Calculated properties

| Compound | Case | Functional | Remark | Result |
|---|---|---|---|---|
| H2 adsorption complex on clean Ir(111) | coverage 0.98 per nm², reacted: split into 2 × H (on Ir), 1 H-H bond opened | r2SCAN+rVV10 | this method missed its lab check; other products may be lower | reactive adsorption energy from the gas (negative if exothermic) -0.97 eV |
| clean tungsten (110) surface | (cyclopentadienyl)tris(dimethylamido)hafnium adsorbed on a full inhibitor layer of methanethiol (bound by MeSH → CH3S* + ½ H2; 8.1 per nm²), 1.48 nm² supercell | transition-state theory on optB88-vdW//r2SCAN+rVV10 | not checked against measurements; with estimated vibrations | activation energy for molecular desorption from the Arrhenius equation at 250 °C 0.79 eV; log10[k_des,mol (s⁻¹)] at 150 °C 9.7; log10[k_des,mol (s⁻¹)] at 250 °C 11.5; log10[k_des,mol (s⁻¹)] at 350 °C 12.7 |
| a-SiO2 (4.1 OH/nm²) | reaction OH* + PhPO3H2 → C6H6O3P* + H2O (PhPO3H2 = phenylphosphonic acid), supercell area 1.45 nm², p_gas = 10 Pa | transition-state theory on r2SCAN+rVV10 | this method missed its lab check on sticking probabilities; one patch of a glass that a learned potential made; the slab has a lower form | lg(r_net / s⁻¹) per site, competing pathways excluded, T = 150 °C 3.4; lg(r_net / s⁻¹) per site, competing pathways excluded, T = 250 °C 4.1; lg(r_net / s⁻¹) per site, competing pathways excluded, T = 350 °C 3.5; lg(r_net / s⁻¹) per site, competing pathways excluded, T = 450 °C 2.7 |
| the gas-phase ion-pair formation e⁻ + Cu(dmap) → Cu⁻ + dmap⁺ (rearranged) + e⁻ | dmap: 1-dimethylamino-2-propoxo | r2SCAN-D4//ωB97X-D3(BJ) | not checked against measurements | 0 K thermochemical threshold energy 6.80 eV |
| amorphous mixed oxide of indium, gallium and zinc in the atomic proportions 1:2:1 | Zn atom (bonded to 5 O; to 4 O without the defect; 2.26 Å from the defect) at interstitial H (charge -1; as a hydroxyl; nearest metals Zn at 2.3 Å, Ga at 2.4 Å, Zn at 2.9 Å, In at 2.9 Å and Ga at 3.0 Å) | HSE06 on r2SCAN geometries | such values missed their lab check; a learned potential made the glass; metals trap two of the electrons, and in HSE06 such forms are almost never as stable as charge +1; includes a lasting rearrangement of the glass | ⁶⁷Zn NMR quadrupolar coupling parameter C_Q 32.7 MHz |
| bare Ta(110) substrate | ordered monolayer of the carboxylic acid C5H10O2 (R-COOH → RCOO* + ½ H2, R = butyl) | optB88-vdW on rev-vdW-DF2 geometries | not checked against measurements; a small difference, which magnifies errors; at one density or more, a carboxylate has bent over, and binds through its carbon too | energy change per molecule added on taking the packing density from 3.72 to 4.35 per nm² (negative if energy is released) -6.0 eV; energy change per molecule added on taking the packing density from 4.35 to 5.21 per nm² (negative if energy is released) -0.8 eV |
| gas-phase reaction of Ru(dmbd)(CO)2 with SiH2Cl2 yielding Ru(SiH2Cl)(dmbd)Cl(CO)2 via oxidative addition | dmbd: 2,3-dimethylbutadiene | PBE0-D3(BJ)//ωB97X-D3(BJ) | the same calculation in ωB97M-V missed its lab check on activation energies; part of the path wasn't followed, so the barrier may be higher | enthalpy of the singlet transition state relative to the separated reactants at 298 K -9.2 kJ mol⁻¹ |
| gas-phase dissociation CH2=C=O⁺ → CH2C + O⁺ | parent molecule: ketene | ωB97M-V//ωB97X-D3(BJ) | not checked against measurements; unsure, as CCSD(T) disagrees | ΔE of dissociation at 0 K 11.51 eV |
| C on the Si site at the (110) twin boundary in MnP-type NiSi | number of solute atoms per unit GB area = 2.94 nm⁻² | DFT-r2SCAN | - | min. C-Ni interatomic distance, d_min 1.85 Å; min. C-Si interatomic distance, d_min 1.93 Å; Bader charge of the C solute -1.44 e; normal expansion relative to the clean grain boundary -0.06 Å |
| zinc-blende gallium arsenide | O_As, charge 0, spin 1/2, about C3v symmetry, nucleus: Ga with 3 As at 2.46 Å, with the most spin | DD-PBE0 on HSE06 geometries | this charge is never the stable one; the isotropic part lacks core polarization | A_iso(⁶⁹Ga) 1441 MHz; anisotropic part (A∥ − a_iso)/2 of the ⁶⁹Ga hyperfine interaction 66.1 MHz |
| layer of SiH adsorbed on the silicon-terminated (021) face of ZrSi2 (indexed with c < a < b) | surface cell area 0.92 nm² | rev-vdW-DF2 | the surface itself rearranges | φ (coverage 13.1 nm⁻²) 4.35 eV; layer-averaged Bader charge of the adsorbates at a surface density of 13.1 nm⁻² -0.12 e; φ (coverage 14.2 nm⁻²) 4.54 eV; layer-averaged Bader charge of the adsorbates at a surface density of 14.2 nm⁻² -0.10 e |
| *AlH(CH3)2Cl → *AlH(CH3)2 + *Cl on the Al/Ni-terminated NiAl(110) facet | - | optB88-vdW//rev-vdW-DF2 | this method puts whole depositions too far uphill | ΔEr (each adsorbed species calculated separately) -0.21 eV |